DFT results

SevenNet-l3i5 (machine-learned potential) run on ordered PbSe0.5Te0.5 (space group Pmn21, #31) finished: energy of formation = -0.48 eV per atom
HSE06 run on Rb2PdH2 (space group I4/mmm, #139), (001) slab, slab thickness = 19.0 Å finished: distance between the film's outermost nuclei = 16.39 Å, shortest distance between two atoms = 1.695 Å
r2SCAN-L run on NiAs-type ScTe (space group P63/mmc, #194), substitutional B on the Te site, x_B = 5.56% finished: density of states within about 0.4 eV of the Fermi level = 0.749 states/eV per atom
HSE06 run on SrSn2 (space group P-3m1, #164), substitutional Bi on the Sn site, substitution level 1/18 finished: computed gap between filled and empty levels = 0.000 eV
PBEsol run on ordered Hf1.5Ti0.5BiP (space group P3m1, #156), (11-20) slab, slab thickness = 3.8 Å finished: density of states within about 0.2 eV of the Fermi level = 0.670 states/eV per atom
r2SCAN+D3(BJ) run on Mg2CdSn3O6 (space group Cm, #8), neutral O vacancy (site 3 of 3), pure-element reservoirs, 48-atom supercell finished: defect formation energy = 4.62 eV
r2SCAN run on ordered LaPd2Ga1.5Al0.5 (space group P-4m2, #115), neutral Pd vacancy (site 3 of 3), 30-atom simulation cell finished: mean outward shift of the defect site's first shell of neighbours = -0.149 Å, largest shift of a host atom = 0.243 Å
PBEsol run on Mg23AuZn4Ga4 (space group P1) finished: density of states within about 0.4 eV of the Fermi level = 0.383 states/eV per atom
r2SCAN run on Pb6SnSe2Te5 (space group I4mm), As substituting for Te (site 1 of 5), 10% As (remark: doubtful) finished: net spin moment of the cell = 0.456 μB, largest spin moment on one atom = 0.259 μB
PET-OMat-S (machine-learned potential) run on zinc-blende AlAs, neutral As vacancy, 54-site supercell, μ_As at the As-rich limit finished: defect formation energy = 3.75 eV
r2SCAN run on CdGeN2 (space group I-42d, #122), substitutional Ag on the Cd site, x_Ag = 10% finished: lattice constant a = 4.932 Å, lattice constant c = 8.567 Å, mean distance from the doped site to its 4 nearest neighbours = 2.271 Å, change in volume per atom = -0.207 %
HSE06 run on GaAlNSb (space group Cc), (010) surface, 11.2 Å film finished: surface energy = 0.58 J/m²
PET-MAD-S 1.6 (machine-learned potential) run on Y3Pd2Zn (space group P-3m1, #164) finished: lowest optical phonon at the zone centre (negative if imaginary) = 51.01 cm⁻¹
rVV10 run on CuAlTe2 (space group Pm, #6) (remark: without LO-TO splitting) finished: top optical phonon = 321 cm⁻¹
HSE06 run on SrNi2Sb2 (space group P4/nmm), (100) surface, 6.7 Å film finished: work function = 3.85 eV
r2SCAN run on ordered Hf0.5Ti0.5GeO4 (space group Imm2, #44), neutral H interstitial defect, 24-atom simulation cell finished: largest shift of a host atom = 0.227 Å
r2SCAN run on BaOsFeO6 (space group P312, #149), neutral Os interstitial, pure-element reservoirs, 27-atom supercell (remark: doubtful: the reference from which the result counts may be unsound) finished: defect formation energy = 0.53 eV
PET-OMat-S (machine-learned potential) run on Ca2Fe3RuSi2P2 (space group C2, #5) finished: energy of formation = -0.70 eV per atom
r2SCAN run on IrAl2 (space group P31m, #157), substitutional Sn on the Al site (13-fold site), substitution level 1/36 finished: density of states within about 0.4 eV of the Fermi level = 0.220 states/eV per atom
MS-B86bl run on ordered In0.5Ga0.5P0.5Sb0.5 (space group Cm, #8), (010) slab, slab thickness = 8.5 Å finished: ionization potential = 4.87 eV
SOGGA11 run on Y8SbTe4Se3 (space group R-3m, #166), neutral Y vacancy (next to 3 Se and 3 Te), pure-element reservoirs, 32-atom supercell (remark: doubtful: it includes the strain energy of another functional's geometry) finished: defect formation energy = 1.70 eV
HSE06+D3 run on ordered Sn0.5Ge0.5Se2 (space group C2/c, #15) finished: volume = 24.9 Å³ per atom
r2SCAN run on Ba2NH (space group R3m, #160), neutral H vacancy, 28-atom simulation cell finished: net spin moment of the cell = 1.001 μB, largest spin moment on one atom = 0.019 μB
HSEsol run on Zr2Pt2Ga (space group C2/c, #15), (100) slab, slab thickness = 4.4 Å finished: density of states within about 0.2 eV of the Fermi level = 0.418 states/eV per atom